DFT results

Compound & Space group & System & Theory & Remark & Result \\
\hline
TaC & Fm-3m & Ga migration by the interstitial mechanism & r2SCAN meta-GGA & - & Bader charge of Ga in the lowest-energy configuration -0.54 e; Ga magnetic moment in the lowest-energy configuration 0 μ_B; defect-induced volume change upon relaxation, lowest-energy state 20.1 Å^3; shortest Ga–C interatomic distance in the most stable configuration 1.91 angstrom; shortest Ga–Ta interatomic distance in the most stable configuration 2.42 angstrom \\
zinc-blende GaAs & - & Sn-O pair (Sn(Ga)–O(As)), q = 0 & r2SCAN meta-GGA & - & average partial charge from Bader analysis of 3 gallium atoms 2.5 Å away from the defect center 0.90 e; average partial charge from Bader analysis of 3 arsenic atoms 3.6 Å away from the defect center -0.70 e; average partial charge from Bader analysis of 5 arsenic atoms 3.9 Å away from the defect center -0.67 e; average partial charge from Bader analysis of 3 arsenic atoms 4.6 Å away from the defect center -0.66 e; average partial charge from Bader analysis of 3 gallium atoms 5.7 Å away from the defect center 0.67 e \\
excess Ga atom in non-crystalline Ti35Al15N50 & - & seeded in the largest open-volume sites and relaxed, site-averaged & r2SCAN meta-GGA & a learned potential made the glass & QB(Ga), relaxed site 0.66 e; VB(Ga), relaxed site 14.2 Å^3; on-site magnetic moment of gallium in its relaxed configuration 0 μ_B; minimum interatomic distance to Ga at its resting site 2.00 angstrom \\
Ti2AlN & P63/mmc & Ga on Al's site & r2SCAN meta-GGA & - & q_Bader(Ga) -1.23 e; magnetic moment on the Ga atom 0 μ_B; relaxation volume -0.7 Å^3; minimum Ga-Ti distance 2.81 angstrom; minimum Ga-Al distance 2.99 angstrom \\
β-phase Ga2O3 (010) facet with a hydroxyl layer of 5.8 terminally bound and 5.8 bridge-bonded OH per nm² & - & surface Ga atom (bonded to 5 O, and to N of the adsorbate; 1.7 Å below the adsorbate-free surface's top heavy atom) beside the adsorbed product of the step O-H* + Zr(NMe2)4 → O-Zr(NMe2)3* + HNMe2, adsorbed at an areal density of 0.73/nm² & r2SCAN on r2SCAN+rVV10 geometries & the product may have lower forms & atoms-in-molecules (AIM) charge on Ga in the ground state 1.91 e; q_Bader(Ga) with the core hole (hole charge included) 2.26 e \\
clean (10-10) surface of β-Si3N4 & - & Ga atom (in a molecule with no bond to the surface; bonded to 2 C) of intact adsorbed GaMe3, adsorbed at an areal density of 0.76/nm² & r2SCAN on r2SCAN+rVV10 geometries & partly dissociated, with a bond stretched by over 18%; at best metastable, as a reacted form is lower & atoms-in-molecules (AIM) charge on Ga in the ground state 1.21 e \\
an extra Ga atom in amorphous Ta3N5 & - & charge +3, mean over cells' lowest sites & r2SCAN meta-GGA & a learned potential made the glass & net atomic charge of Ga from Bader analysis 1.73 e; net spin magnetization 0.0 μ_B \\
MoC & P-6m2 & vacancy-mediated migration of Ga, occupying the Mo lattice site, associated with a missing Mo atom & r2SCAN meta-GGA & - & net Bader charge of the Ga atom in the transition state 1.14 e; magnetic moment of Ga at the transition state 0 μ_B; saddle-point relaxation volume 1.6 Å^3; minimum Ga-C distance at the transition state 2.22 angstrom; minimum Ga-Mo distance at the transition state 2.79 angstrom \\